Computed values

α-cristobalite SiO₂(101) slab with 4.9 single Si–OH groups per square nanometer of surface, reaction In-O-H* + ZnEt2 → In-O-ZnEt* + C2H6 (next cycle's ligand exchange; following O-H* + InMe3 → O-InMe2* + CH4 and then O-InMe2* + H2O → O-InMe(OH)* + CH4 and then O-InMe(OH)* + H2O → O-In(OH)2* + CH4; the grafted In is bonded to one O and one OH of the surface), 1.63 nm² cell | HSE06-D3(BJ)//r2SCAN+rVV10 (remark: r2SCAN+rVV10 missed its lab check on barriers; the starting surface has a lower form) | activation energy from the adsorbed state: 0.77 eV | ETS relative to the separated reactants: 0.01 eV | largest energy rise from any state to any later state along the reaction coordinate, including product desorption: 0.77 eV